First-principles data

| Compound | Space group | Case | Theory | Result | observed |
|---|---|---|---|---|---|
| orthorhombic MnFeO₂(OH) | No. 59 | - | r2SCAN+U+rVV10 | maximum on-site magnetic moment 4.10 μ_B; net magnetization 0.00 T; magnetic energy difference ΔE = E_other − EFM (lowest-energy other order) -150 meV per magnetic atom | - |
| tetragonal Ba₃Nb₂Mo₂O₁₂ | No. 122 | - | DFT-PBEsol | B0 196 GPa | - |
| monoclinic BiNi₃O₆ | No. 7 | - | r2SCAN+U+rVV10 | ρ_calc 7.74 g cm⁻³; E_compound − E_competing phases 100 meV per atom; electronic DOS g(EF) 0.21 per eV per atom | - |
| monoclinic Ta₃Te | No. 12 | NSP calculation | DFT-r2SCAN | ρ_calc 12.41 g cm⁻³; cohesion energy 6.68 eV/atom; electronic DOS g(EF) 0.859 per eV per atom | - |
| orthorhombic NaAg(NO₃)F | No. 19 | - | DFT-r2SCAN | heat of formation -1.03 eV/atom | - |
| tetragonal Sc₄GeSe₃ | No. 139 | - | DFT-r2SCAN | volume 20.6 A^3/atom | - |
| orthorhombic Ni₂ZrCN₄ | No. 25 | - | r2SCAN+rVV10 | ρ_calc 3.89 g cm⁻³; E_compound − E_competing phases 144 meV per atom; cohesion energy 5.79 eV/atom; electronic DOS g(EF) 0.23 per eV per atom | - |
| V2O5 | P21/c | - | r2SCAN+rVV10 | heat of formation -2.43 eV/atom | V2O5 (Pmmn): formation enthalpy -373 kcal/mol (298 K) |
| rhombohedral LiNbN₂ | No. 166 | (101̄7) surface plane | DFT-r2SCAN | E_surf 0.96 J m-2 | - |
| orthorhombic CrAgAl₂ | No. 25 | - | DFT-r2SCAN | volume 15.4 A^3/atom | - |
| GaAlTiO5 | P2/c | no spin | r2SCAN+U | volume 9.6 A^3/atom | - |
| Y5Fe2Ni | P3m1 | - | DFT-r2SCAN | maximum on-site magnetic moment 1.81 μ_B; net magnetization 0.18 T; magnitude of the spin polarisation P at the Fermi energy 24 %; magnetic energy difference ΔE = E_other − EFM (lowest-energy other order) 8 meV per magnetic atom | - |
| tetragonal K₅HfO₃N | No. 129 | - | DFT-r2SCAN | ρ_calc 2.62 g cm⁻³; E_compound − E_competing phases 279 meV per atom; cohesion energy 3.79 eV/atom | - |
| ScNb2Pd | P4/mmm | - | DFT-r2SCAN | magnetization M 0.00 μB per atom | - |
| monoclinic BaCr₂RuO₆ | No. 12 | - | r2SCAN+U | heat of formation -2.23 eV/atom | - |
| trigonal PdVSe₄ | No. 164 | - | DFT-r2SCAN | ρ_calc 6.11 g cm⁻³; E_compound − E_competing phases 43 meV per atom; cohesion energy 3.69 eV/atom; electronic DOS g(EF) 0.30 per eV per atom | - |
| Eu3Cu2Se4 | P-1 | - | DFT-HSE06 | ρ_calc 6.39 g cm⁻³ | - |
| Be2V(PO4)2 | P21/c | - | r2SCAN+DMFT at 600 K | proportion of states on the magnetic ions at the poorer edge of the DMFT band gap, defined as 0 if the gap is absent or set by a broad band 68 % | - |
| tetragonal Ti₇Mn₈AlH₂ | No. 123 | - | DFT-r2SCAN | heat of formation -0.19 eV/atom | - |
| Hf6WSb2 | P-62m | - | DFT-r2SCAN | magnetization M 0.00 μB per atom | - |
| orthorhombic Ta₄Si | No. 57 | - | DFT-r2SCAN | volume 17.0 A^3/atom | - |
| monoclinic La₂MnCd₂P₄ | No. 11 | - | DFT-r2SCAN | volume 24.1 A^3/atom | - |
| Ti₃C₂ MXene | No. 194 | (0001) surface plane | DFT-r2SCAN | E_surf 1.73 J m-2 | - |
| trigonal Al₅Cr₃O₁₂ | No. 150 | - | r2SCAN+U | volume 8.9 A^3/atom | - |